First-principles data

Ge replacing Ga (GeGa) in intermetallic Mn2Co3Ga in #164 (substituted fraction x = 1/6) was studied in HSEsol, where its near-Fermi-level density of states (DOS, window half-width ≈ 0.4 eV) equals 0.397 states/eV per atom, its near-EF spin polarization equals -24.04 %, its net spin magnetisation per cell equals 65.43 Bohr magnetons and its largest atomic spin magnetic moment equals 3.502 Bohr magnetons.
Within HSE12s, intermetallic MgCe2Cu2 in #127 is found to have a near-Fermi-level density of states (DOS, window half-width ≈ 0.4 eV) of 0.669 states/eV per atom, a near-EF spin polarization of 5.25 % and a largest atomic spin magnetic moment of 1.036 Bohr magnetons.
A neutral Tl vacancy (6-fold site) in Tl5Te3 in I4/mcm (32-atom cell, Tl-rich) was studied in DFT (r2SCAN), where its defect formation enthalpy ΔHf equals 1.28 eV.
The (010) surface of Cs2Cd2OSe2 in #12 (8.7 Å slab) was studied in DFT (r2SCAN), where its CBM depth below vacuum equals 2.45 eV.